Calculated properties

Crystal	Space group	System	Theory	Remark	Result
MgTiO₃ (magnesium metatitanate)	C2/m, no. 12	-	DFT (r2SCAN)	-	reciprocal of the direction-averaged inverse hole effective mass 2.494 m_0
GaScO₃	R-3, no. 148	-	SevenNet-0 (machine-learned potential)	-	mean atomic volume 11.0 Å³/atom
Ag₂BrI	R3m, no. 160	-	DFT-PBEsol	-	calculated E_gap 0.88 eV
Co₃W₃Ge₂Si	P-62m, no. 189	-	PET-OMat-S (machine-learned potential)	without LO-TO splitting	highest-frequency Γ mode without LO–TO splitting 392 1/cm
Pb4SeSTe2	P4/mmm	-	GFN1-xTB (tight binding)	-	frequency of the lowest Γ-point optical mode (negative values denote imaginary frequencies) -143.1 1/cm
In₆N₃P₂As	P3m1, no. 156	-	DFT (LDA)	-	mean atomic volume 20.1 Å³/atom
NbMo	Cmmm	-	PET-OMAD-S (machine-learned potential)	-	formation energy per atom -0.06 eV per atom
NbWTi2O8	Cm	+1% biaxial strain in the (001) plane	DFT (r2SCAN)	-	mean atomic volume 12.6 Å³/atom
SnSi₂CGe₂	Cm, no. 8	-	rSCAN	-	electronic DOS in a window of about ±0.2 eV centered on the Fermi energy 0.119 states/eV per atom
Zn₂MgO₃	P3m1, no. 156	-1.5% biaxial strain in the (0001) plane	DFT-PBE	-	lattice strain Δd/d0 of the (0001) planes 1.420 %
Cr₂ThSi₂	I4/mmm, no. 139	+3% biaxial strain in the (001) plane, other dimensions held	DFT-PBEsol	-	net spin moment 0.00 Bohr magnetons per atom
Al₃Ti₃C₅	P6₃/mmc, no. 194	-	DFT-PBEsol	-	electronic DOS in a window of about ±0.4 eV centered on the Fermi energy 0.133 states/eV per atom